Calculated properties

DFT (r2SCAN) run on CdCu₂SiSe₃S [Pmn2₁], (010) surface plane finished: surface energy σ = 0.19 J/m2
DFT (r2SCAN) run on L12 AuCu₃, (100) surface plane finished: surface energy σ = 1.54 J/m2
DFT (r2SCAN) run on CoLaGe₂ [Cmcm] finished: volumetric mass density = 7.34 g/cm3, decomposition energy (negative if stable) = -22 meV atom⁻¹, energy of cohesion = 4.76 eV atom⁻¹, density of states at the Fermi level = 0.34 per eV per atom
DFT (r2SCAN) run on Ti₅MgN₆ [C2/m] finished: r²SCAN adsorption energy of O = -0.50 eV
DFT (r2SCAN) run on Zr₂O [Pbcn], (001) surface plane finished: surface energy σ = 1.83 J/m2
the study of adsorption in HSE06+D4 (starting from r2SCAN+rVV10's structures) run on CuTeSeCl [P2₁/c], (001) surface plane finished: CO adsorption energy (HSE06+D4) = -0.19 eV
DFT (r2SCAN) run on Y5Pd2 [C2/c] finished: bulk modulus = 55 GPa
r2SCAN+D4 run on GeAs₄Te₇ [P3̄m1], (101̄2) surface plane finished: surface energy σ = 0.33 J/m2
r2SCAN+rVV10 run on Ta₂TiC [Cmmm], (110) surface plane finished: surface energy σ = 3.00 J/m2
hybrid DFT (HSE06) run on InSe3 [P1] finished: calculated Eg^dir = 1.54 eV
r2SCAN+rVV10 run on TiIn₃₁Te₁₆S₃₂ [P1] finished: shear modulus of elasticity = 13 GPa, tensile modulus = 32 GPa
DFT (r2SCAN) run on Cu₄Zr₃Si₄ [Immm], (121) surface plane finished: work function = 4.30 eV
DFT (r2SCAN) run on Fe₄Ge [I4/m] finished: max. atomic moment = 2.70 μB, magnetic polarization J = 1.97 T, magnitude of the spin polarization at the Fermi level = 34 %, energy advantage of parallel spin alignment over the best alternative arrangement = 73 meV per magnetic atom
DFT (r2SCAN) run on SmRb₃F₆ [P2₁/c] (remark: 4f moments left out) finished: net spin moment = 0.00 μ_B/atom
DFT (r2SCAN) run on Bi₂Pt₂Sr [P2₁/m] finished: bulk modulus = 81 GPa
r2SCAN+U run on Ni₈GaSn₈O₄₈B₁₅ [R3] finished: volumetric mass density = 5.25 g/cm3, decomposition energy (negative if stable) = 22 meV atom⁻¹